First-principles data

When the aqueous cleavage of the W-O bond of WO2(OH)-OWO2OH (a cluster model of WO3) by H3PO4 (3 further explicit waters, etchant at 1 mol/L, an alternative to the lowest path found, a path on which the metal first binds the new group) is calculated with LC-ωPBE-D3(BJ)/SMD//B3LYP-D4 (remark: this method missed its lab check; the metal has fewer neighbors than in many solids, so may react far more easily than its film; the metal may hold too few waters; ωB97M-V's barriers on metals are below measured ones; forms with a further bridge, which can be much lower, were left out), the Gibbs energy barrier at 25 °C (largest rise from the reactants or any minimum reached first) is 39.0 kJ/mol.
We ran LC-ωPBE-D3(BJ)/SMD//B3LYP-D4 on Si–H bond cleavage in Si(OH)2F-H by HF in aqueous solution (3 further explicit waters, etchant at 1 mol/L, associative path) (remark: this method missed its lab check) and found that its Gibbs energy barrier at 25 °C (largest rise from the reactants or any minimum reached first) is 75.3 kJ/mol and its log10 of the Eyring rate per bond in s⁻¹ (25 °C, 1 mol/L of etchant) is -0.4.
We ran LC-ωPBE-D3(BJ)/SMD//B3LYP-D4 on the aqueous cleavage of the Si-H bond of Si(GeH3)2(OH)-H (a cluster model of SiGe) by HF (3 further explicit waters, etchant at 1 mol/L, associative path) (remark: this method missed its lab check) and found that its Gibbs energy barrier at 25 °C (largest rise from the reactants or any minimum reached first) is 72.2 kJ/mol and its log10 of the Eyring rate per bond in s⁻¹ (25 °C, 1 mol/L of etchant) is 0.1.
When the aqueous-phase reaction of H2O with SiH(OH)2-SiH3 (Si cluster model) that breaks the Si-Si bond (3 further explicit waters, in pure water, direct path with no adduct) is calculated with ωB97M-V/SMD//B3LYP-D4 (remark: this method missed its lab check), the Gibbs energy barrier at 25 °C (largest rise from the reactants or any minimum reached first) is 93.9 kJ/mol and the log10 of the Eyring rate per bond in s⁻¹ (25 °C, in pure water) is -3.7.
We ran ωB97M-V/SMD//B3LYP-D4 on the aqueous cleavage of the Si-N bond of SiF3-NHSiH3 (a cluster model of silicon nitride) by H3PO4 with H3O⁺ (3 further explicit waters, etchant at 1 mol/L, its parts already together, an alternative to the lowest path found, associative path) (remark: this method missed its lab check; ωB97M-V's Si-N barriers are far below those from measured etch rates) and found that its Gibbs energy barrier at 25 °C (largest rise from the reactants or any minimum reached first) is 62.1 kJ/mol.
When the aqueous cleavage of the Ga-O bond of Ga(OH)2(H2O)-OGa(OH)2(H2O) (a cluster model of Ga2O3) by HO2⁻ (keeping its O-O bond) (3 further explicit waters, etchant at 1 mol/L, an alternative to the lowest path found, a path on which the metal first binds the new group) is calculated with ωB97M-V/C-PCM//B3LYP-D4 (remark: this method missed its lab check; the metal has fewer neighbors than in many solids, so may react far more easily than its film; the metal may hold too few waters; ωB97M-V's barriers on metals are below measured ones; forms with a further bridge, which can be much lower, were left out), the Gibbs energy barrier at 25 °C (largest rise from the reactants or any minimum reached first) is 50.3 kJ/mol.
We ran r2SCAN-D4/SMD//B3LYP-D4 on Ge-Ge scission by HF2⁻(aq) (Ge model cluster: Ge(GeH3)F2-GeH3) (3 further explicit waters, etchant at 1 mol/L, an alternative to the lowest path found, associative path) (remark: this method missed its lab check; rough, as a constrained structure stands in for a saddle; ωB97M-V's barriers for Ge and SiGe are far above those from measured etch rates) and found that its Gibbs energy barrier at 25 °C (largest rise from the reactants or any minimum reached first) is 130.0 kJ/mol.
We ran ωB97M-V/C-PCM//B3LYP-D4 on the oxidation of the Ge–H bond in the SiGe cluster model GeH2(SiH3)–H by H2O2 in aqueous solution (3 further explicit waters, etchant at 1 mol/L, one-step oxidation) (remark: this method missed its lab check; B3LYP-D4 and ωB97M-V disagree, so the saddle may be misplaced; probably too high, as this functional overestimates saddles with a long O-O bond; ωB97M-V's barriers for Ge and SiGe are far above those from measured etch rates) and found that its Gibbs energy barrier at 25 °C (largest rise from the reactants or any minimum reached first) is 175.1 kJ/mol and its log10 of the Eyring rate per bond in s⁻¹ (25 °C, 1 mol/L of etchant) is -17.9.